Simulation summary

According to transition-state theory on optB88-vdW//r²SCAN+rVV10 (no better than guessing on published processes), the initial uptake of MoOF4 after the inhibitor bis(dimethylamino)dimethylsilane (100 Pa; a layer with a one-molecule gap in each cell wherever it stays) on Mo(110) (bare) against a-Si₃N₄ terminated by NH₂ at 4.3 per nm² and NH at 4.3 per nm² (gas-phase precursor at a pressure of 10 Pa) (remark: r2SCAN+rVV10 missed its lab check on sticking probabilities; first steps on ideal surfaces, not a film's selectivity; one patch of a glass that a learned potential made; the slab has a lower form; this approach missed its lab check on selectivity; uptake on Mo(110) is rough) has a lg of the substrate-to-substrate uptake rate ratio, Mo(110) divided by Si₃N₄, T = 250 °C of 0.0, a lg of the substrate-to-substrate uptake rate ratio, Mo(110) divided by Si₃N₄, T = 400 °C of 0.0 and a lg of the substrate-to-substrate uptake rate ratio, Mo(110) divided by Si₃N₄, T = 550 °C of 0.0.
According to DFT-r2SCAN, an O atom (bonded to 2 In, 1 Ga and 1 Zn; 3.45 Å from the defect) at interstitial H (charge -1; as H on metal; nearest metals Zn at 1.7 Å, Zn at 1.8 Å, In at 3.1 Å, In at 3.4 Å and Zn at 3.7 Å) in amorphous InGaZnO₄ with a low mass density of 5.24 g cm⁻³ (remark: not checked against measurements; a learned potential made the glass; the structure isn't a minimum in HSE06; usually not the lowest form at this charge; includes a lasting rearrangement of the glass; without the cell's charged background, about 0.2 eV higher per unit of positive charge; with the core hole its sign may differ) has an initial-state O 1s core-level binding energy shift relative to the O average in the defect-free film of 0.48 eV and an initial-state ΔBE(O 1s) vs. the same atom without the defect of -0.28 eV.
According to DD-RSH-CAM, Mg on Mo's site in 3R-MoS2 (R3m) (remark: a lower state may be missing) has a (−1/0) defect level above the top of the valence band of 0.15 eV, a (−1/0) defect level below the bottom of the conduction band of 1.23 eV, a (−2/−1) defect level above the top of the valence band of 0.74 eV and a (−2/−1) defect level below the bottom of the conduction band of 0.64 eV.
According to r²SCAN-D4//ωB97X-D3(BJ), the gas-phase dissociative ionization e⁻ + MoO2(OH)2 → MoO(OH)2 + O⁺ + 2 e⁻ (remark: not checked against measurements; a ground state's spin is unsure) has a thermodynamic threshold energy at 0 K of 20.56 eV.
At the r²SCAN+SOC + Boltzmann transport with a constant mean free path level, alpha-AuSe (C2/m) (r2SCAN structure, axes b < c < a) (remark: the same calculation in r2SCAN missed its lab check; without dispersion, so weakly bound layers or chains may lie too far apart; so anisotropic that a polycrystal's value can lie far from the mean; numerically unsure, as it hardly conducts in one direction) shows an apparent carrier conc. n_Hall at 295 K (from magnitude of avg. RH) of 0.475 ×10²² cm⁻³.
According to r²SCAN+rVV10, a full inhibitor layer of butanethiol (bound by BuSH + OH* → C4H9S* + H2O) on amorphous TiO₂ surface with an OH density of 4.1 nm⁻² (1.46 nm² slab cell, inhibitor loading 2.7 molecules/nm²) (remark: one patch of a glass that a learned potential made; the full layer is unfavourable at 200 °C and 100 Pa) has a mean sulfur-titanium bond length to the surface of 2.40 Å, a mean Q_Bader of a molecule's largest adsorbed fragment of -0.42 e and a shift in the slab cell's dipole moment on inhibitor coverage, relative to the uninhibited surface (positive end towards vacuum counted as positive) of 0.29 e Å.
According to DFT-PBEsol, Al_Zr-V_Zr pair in ZrAl (Cmcm) (remark: the same calculation in r2SCAN missed its lab check on diffusion in compounds; its lowest form is Al vacancy plus 2 × Al on Zr's site; a lower path may exist) has an Em along b of 1.96 eV, a total diffusion barrier along the b axis including defect formation, at stoichiometry and 300 °C of 5.61 eV and an energy of the saddle point for b-axis diffusion above the unreconstructed defect configuration of 1.78 eV.
According to HSE06 ΔSCF on r²SCAN geometries, Ba on Zr's site in monoclinic ZrO2 (P21/c) (charge -2, atom: Zr with 7 O at 1.94 to 2.28 Å, 4.0 Å from the defect) (remark: such values missed their lab check, which had only other elements; HSE06 may give another structure) has a ΔEB(Zr 3d) relative to the perfect crystal of -0.57 eV.